DFT results

[r2SCAN] AgCu2Se2 in Pmma, #51: net moment = 0.00 μB per atom
[HSE06] Li6Ni2MnSc2VMo4O16 in P222 (remark: the magnetic order is undecided): net moment = 0.06 μB per atom
[r2SCAN] Ag2O5Zn2 in P2/c, #13: net moment = 0.00 μB per atom
[r²SCAN+rVV10] Au2CoTe5 in P2/m, #10 (remark: the magnetic order is undecided): net moment = 0.01 μB per atom
[r2SCAN] Ru3Pd in P-3m1 (remark: the magnetic order is undecided): net moment = 0.09 μB per atom
[r²SCAN+D4] S53W26 in Cm, #8: net moment = 0.00 μB per atom
[r2SCAN] CoLi2Sn5 in C2, #5: net moment = 0.00 μB per atom
[r²SCAN+rVV10] MgSbTe in P3m1, #156: net moment = 0.00 μB per atom
[r2SCAN] GdO4Zr in P-1, #2: net moment = 0.03 μB per atom
[r2SCAN] Cu3O4Zr in Pm-3m, #221 (remark: the magnetic order is undecided): net moment = 0.12 μB per atom
[r2SCAN] VCrRh2 in I4/mmm: net moment = 0.00 μB per atom
[r²SCAN+rVV10] AuHg2Rh3Y2 in Pm, #6: net moment = 0.00 μB per atom
[r²SCAN+rVV10] HfCo2Bi in P63/mmc: net moment = 0.64 μB per atom
[r²SCAN+U] Ca2Cu3Mn3O24Tc8 in Pmmm, #47 (remark: the magnetic order is undecided): net moment = 0.10 μB per atom
[r2SCAN] O5WZn2 in P21/c, #14: net moment = 0.00 μB per atom
[r2SCAN] BaNS4V3 in P21, #4: net moment = 0.00 μB per atom